Simulation summary

Q: What does rev-vdW-DF2 give for an ordered monolayer of the carboxylic acid C12H24O3 (R-COOH → RCOO* + ½ H2, R = 11-hydroxyundecyl) on clean Co(0001) (3.81 molecules/nm², 1 per cell) (remark: this kind of calculation missed its lab check; such changes were mostly too negative)?
A: The change in work function on coating is -2.43 eV.

Q: What does hybrid DFT (HSE06) give for the Ga-Ga pair (GaSi–GaSi) in zinc-blende SiGe (spin-1/2 center in the ordered alloy, -1 charge state, symmetry close to C_2v) (remark: the cell is far too small for this state)?
A: The net spin on all the Ga atoms is 0.11 electrons, the net spin on all the Ge atoms is 0.56 electrons and the net spin on all the Si atoms is 0.34 electrons.

Task: estimate the rev-vdW-DF2 result for the reaction Pt(CH3)3(Cp)* → Pt(CH3)2(Cp)* + CH3* on Si-terminated PtSi(011) (axes b < a < c) precovered with 17.7 Pt per nm² (1.58 nm² cell) (remark: this method missed its lab check on clean surfaces' barriers; the barrier may be far too high, as the path may not begin at the reactant's lowest pose; it binds differently on the clean surface).
Answer: energy of the transition state less that on the clean surface, both relative to the gas -0.54 eV

Task: estimate the PBEsol ΔSCF on HSE06 geometries result for an O atom (bonded to 4 Al at 1.87 to 2.25 Å; 2.5 Å into the amorphous Al2O3 from the interface) in a stack of amorphous Al2O3 on amorphous InGa3Zn2O8 (remark: atoms' shifts narrowly missed their lab check; one small model of the interface).
Answer: core-level O 1s binding-energy shift (relative to the mean line inside the amorphous Al2O3) 0.91 eV, initial-state part of the O 1s shift (relative to the mean line inside the amorphous Al2O3) 1.19 eV and final-state (screening) part of the O 1s shift (relative to the mean line inside the amorphous Al2O3) -0.28 eV

Task: estimate the PBEsol ΔSCF on HSE06 geometries result for a Ge atom (bonded to 2 Si at 2.33 to 2.35 Å, 1 Ge at 2.42 Å and 1 Sb at 2.60 Å; bonded to the added Sb; 1.9 Å into the Si0.75Ge0.25 from the Si0.75Ge0.25/SiO2 interface at the channel's lower face) at a Si dangling bond (backed by two Ge and one Si) with Sb in place of the Si (charge 0; 0.2 Å into the Si0.75Ge0.25 from the Si0.75Ge0.25/SiO2 interface at the channel's lower face) in a stack of HfO2/SiO2 on Si0.75Ge0.25(001) strained to Si (remark: atoms' shifts narrowly missed their lab check; one small model of the interface; the alloy is an ordered stand-in).
Answer: core-level Ge 2p binding-energy shift (relative to the mean line inside the Si0.75Ge0.25 without the defect) -0.09 eV, initial-state part of the Ge 2p shift (relative to the mean line inside the Si0.75Ge0.25 without the defect) -0.10 eV and final-state (screening) part of the Ge 2p shift (relative to the mean line inside the Si0.75Ge0.25 without the defect) 0.01 eV

Task: estimate the DFT (r2SCAN) result for chlorine substituting for oxygen in amorphous indium zinc oxide with In:Zn = 5:1 (In–O bond distances of 2.04, 2.07 and 2.11 Å at this oxygen site before the defect is introduced) (remark: a learned potential made the glass; not checked against measurements; one site in one model; one of its charges may have a lower form; it settled at another place or with other bonds; in a larger cell the conduction band may take its electrons).
Answer: transition level below conduction band (+1/-1) -2.31 eV

Q: What does G0W0@ωB97X-D3(BJ)//ωB97X-D3(BJ) give for gaseous Co(tBu-dad) (name: (1,4-di-tert-butyl-1,4-diazabutadiene)cobalt) (remark: not checked against measurements; a ground state's spin is unsure)?
A: The binding energy of occupied level 1 (counted from the highest, with levels of like energy grouped) is 5.7 eV, the binding energy of occupied level 2 (counted from the highest, with levels of like energy grouped) is 6.0 eV, the binding energy of occupied level 3 (counted from the highest, with levels of like energy grouped) is 6.4 eV, the binding energy of occupied level 4 (counted from the highest, with levels of like energy grouped) is 7.0 eV, the binding energy of occupied level 5 (counted from the highest, with levels of like energy grouped) is 7.5 eV and the binding energy of occupied level 6 (counted from the highest, with levels of like energy grouped) is 7.8 eV.

Q: What does HSE06 on r²SCAN geometries give for a Ga atom (bonded to 5 O; to 4 O without the defect; 3.20 Å from the defect) at an O vacancy (charge +2; the missing O was bonded to 3 Ga; nearest metals Ga at 1.9 Å, Ga at 2.4 Å, Ga at 2.7 Å, Ga at 3.0 Å and Ga at 3.2 Å) in Ga₂O₃ with an amorphous structure (remark: such values missed their lab check; a learned potential made the glass)?
A: The quadrupole coupling C_Q of ⁷¹Ga is -16.6 MHz.

Q: What does DFT (r2SCAN) give for a Ga atom (with a share of the trapped electrons; neighbours O at 1.86, 1.86 and 1.88 Å; nearest metal Ga at 2.39 Å; 2.31 Å from the defect) at interstitial H (charge -1; as a hydroxyl; nearest metals Ga at 2.3 Å, Ga at 2.5 Å, Ga at 2.6 Å, Zn at 2.6 Å and In at 2.6 Å) in amorphous 2:1:2 indium-gallium-zinc oxide (remark: a learned potential made the glass; metals trap two of the electrons, and in HSE06 such forms are almost never as stable as charge +1; includes a lasting rearrangement of the glass)?
A: The gain of s electrons in the atom's sphere (relative to the same atom without the defect) is 0.08.

Task: estimate the hybrid DFT (HSE06) result for an interstitial Ta atom (Taᵢ) in alpha-aluminum oxide (R-3c) (charge +2, spin 1/2, about Ci symmetry, nucleus: Al with 6 O at 1.80 to 2.00 Å, 2.91 Å from the atom with the most spin, mean of 2 alike) (remark: this charge is never the stable one).
Answer: net spin on the atom (in its Voronoi cell) 0.003 electrons, net s spin on the atom (in its PAW sphere) 0.001 electrons and net d spin on the atom (in its PAW sphere) 0.001 electrons

Q: What does DFT (PBEsol) give for the band of the Hf-Cl stretch of Cl bonded to Hf (mixed with the antisymmetric Hf-O stretch of OH bonded to two Hf; one mode per cell) at the reacting site after the step O-H* + HfCl4 → O-HfCl3* + HCl on a-HfO₂ surface at a coverage of 6.7 OH/nm² (lateral cell size 1.2 nm²) (remark: not checked against measurements; one small patch, and a learned potential made the glass; the product may have lower forms; less sure, as it couples to atoms that were held; rough, from few k-points)?
A: The infrared intensity (per cell, summed over both in-plane directions) is 160 km/mol.

Q: What does r²SCAN+rVV10 give for the reaction O-H* + Ti(NMe2)4 → O-Ti(NMe2)3* + HNMe2 (first ligand exchange) on Si(100)-(2×1), with one OH and one H on each dimer, and every OH on the same side of the row (1.18 nm² cell) (remark: its k-points omit Γ, so the gap may be too wide)?
A: The highest occupied level of the slab (before the step, relative to vacuum) is -4.93 eV, the lowest unoccupied level of the slab (before the step, relative to vacuum) is -3.39 eV and the highest occupied level of the slab (after the step, with any gaseous product gone, relative to vacuum) is -4.33 eV.